DFT results

Mg3Ru5P4 in Pm by r2SCAN -> Re(ε) at 633 nm 6.9, absorptive part ε2 of the complex permittivity for 633 nm light 21
monoclinic F9Na2Nb3 in No. 12 by r²SCAN+SOC -> spin-orbit-induced spin splitting in the valence band 0.00 meV, valence-band spin-splitting strength αv 0.00 eV Å, spin-orbit-induced spin splitting in the conduction band 0.00 meV, spin-splitting parameter α of the conduction band 0.00 eV Å
tetragonal AsEu4Se3 in No. 139 by r²SCAN+rVV10 -> net magnetization 3.38 μB/atom
LaRuGa in Pnma by r2SCAN -> magnitude of CQ(Ru) 82.5 MHz, highest zero-field quadrupole resonance frequency of the Ru nuclei 24.2 MHz, principal EFG component Vzz at the Ga site 4.54 ×10²¹ V/m², gallium electric field gradient (EFG) asymmetry parameter 0.81, magnitude of CQ(Ga) 18.8 MHz, highest zero-field quadrupole resonance frequency of the Ga nuclei 10.4 MHz
triclinic F5OTiTl3 in No. 1 by r2SCAN -> electron effective mass 7.60 m₀
orthorhombic Ga4In12O15Rh2 in No. 31 by r2SCAN -> electron effective mass 0.71 m₀
orthorhombic ILaTe in No. 59 by r²SCAN+rVV10 -> principal EFG component Vzz at the I site -9.53 ×10²¹ V/m², iodine electric field gradient (EFG) asymmetry parameter 0.28, magnitude of CQ(I) 158 MHz, highest zero-field quadrupole resonance frequency of the I nuclei 46.8 MHz
monoclinic Bi2La6STe3 in No. 12 by r²SCAN+rVV10 -> mean atoms-in-molecules (AIM) charge on La 1.51 e, mean atoms-in-molecules (AIM) charge on Bi -1.61 e, mean atoms-in-molecules (AIM) charge on Te -1.40 e, mean atoms-in-molecules (AIM) charge on S -1.66 e
triclinic BiEuO5V in No. 2 by r2SCAN -> (ρλ)_max (worst transport axis) 485 ×10⁻¹⁶ Ω m², spin polarization of the current 100 %
rhombohedral AmO3Ra in No. 167 by r2SCAN -> mean atoms-in-molecules (AIM) charge on Ra 1.61 e, mean atoms-in-molecules (AIM) charge on Am 2.27 e, mean atoms-in-molecules (AIM) charge on O -1.29 e
tetragonal IrLaP2Ru in No. 119 by r2SCAN -> bulk modulus 136 GPa
tetragonal AgIn5Sr in No. 123 by r2SCAN -> mean atoms-in-molecules (AIM) charge on Sr 1.25 e, mean atoms-in-molecules (AIM) charge on Ag -0.57 e, mean atoms-in-molecules (AIM) charge on In -0.14 e
triclinic C9H9BrCuN5 in No. 2 by r²SCAN+rVV10 shifted to the HSE06 gap -> direct absorption onset at α = 1 μm⁻¹ 3.87 eV, theoretical optical absorption onset relative to Eg 0.28 eV, direct absorption onset at α = 10 μm⁻¹ 4.61 eV, coefficient of direct absorption for 589 nm light 0.00 per μm, ideal solar conversion efficiency of a 0.5 micron thick PV cell without phonon-assisted absorption 0.3 %
monoclinic Se2V in No. 11 by r²SCAN+rVV10 -> average volume per atom 20.8 A^3/atom
orthorhombic GeSe2 in No. 43 by r²SCAN+rVV10 -> hole effective mass along [100] 5.1 m₀, hole effective mass along [001] 5.2 m₀, m*h,b 6.3 m₀
orthorhombic GeIrSr2 in No. 38 by r2SCAN -> modulus of rigidity 21.6 GPa, E 56.3 GPa, Poisson coefficient 0.30, mass per unit volume 6.50 g/cm3, inverse volume compressibility 47.0 GPa, elastic anisotropy index Aᵁ 0.26
orthorhombic Au2MgO16S4 in No. 43 by r2SCAN -> hole effective mass along [100] 8.2 m₀, hole effective mass along [001] 13 m₀, m*h,b 25 m₀
trigonal Cu2GaO4Sc in No. 164 by r²SCAN+SOC -> spin-orbit-induced spin splitting in the valence band 0.00 meV, valence-band spin-splitting strength αv 0.00 eV Å, spin-orbit-induced spin splitting in the conduction band 0.00 meV, spin-splitting parameter α of the conduction band 0.00 eV Å
Ba2AgZn3 in Fmmm by r2SCAN -> enthalpy of formation -0.23 eV/atom
cubic Cu3MnNaSe4 in No. 215 by r2SCAN -> theoretical band gap 0.00 eV
alpha-Ta5Si3 in I4/mcm by r2SCAN -> Ta 5d partial density of states at the Fermi level per eV per Ta atom 0.53, Si 3p partial density of states at the Fermi level per eV per Si atom 0.099
cubic CdHg2Th in No. 225 by r2SCAN -> average Bader volume of Th 23.3 Å³, average Bader volume of Hg 26.6 Å³, average Bader volume of Cd 21.6 Å³
orthorhombic Mn2O3Ra in No. 71 by r²SCAN+U -> electron effective mass 0.35 m₀
cubic Er3Ge13Ru4 in No. 223 by r2SCAN -> NN Ru–Ge separation 2.46 Å, nearest-neighbour spacing d(Ge–Ge) 2.62 Å, NN Er–Ge separation 3.16 Å